{"formula": "fluorinated anatase TiO2(101), with 5.2 terminal F and 5.2 bridging F per nm²", "case": "recoil ejection of F from the surface, kick along the outward normal to the F atom, which has 1 F-Ti bond to the surface and is outermost, 1.16 nm² cell at 0 K", "xc": "r²SCAN", "pre-recoil F–Ti bond distance between the kicked species and the surface [Å]": 1.76, "net atomic charge from Bader analysis of the F atom about to be kicked [e]": -0.55, "mean Bader charge on the bonded Ti neighbors before the kick [e]": 2.34}